{"formula": "gallia", "sg": "Ia-3", "case": "temperature: 300, bands: hse06, carriers: electrons, doping: 19", "xc": "r2SCAN's bands fitted to HSE06's (with spin-orbit coupling)", "band gap used in the calculation (HSE06 with spin-orbit coupling) [eV]": 4.32}
{"formula": "InLa4O3", "sg": "P63/mmc", "xc": "DFT-r2SCAN", "net magnetic moment μ [μB per atom]": 0.00}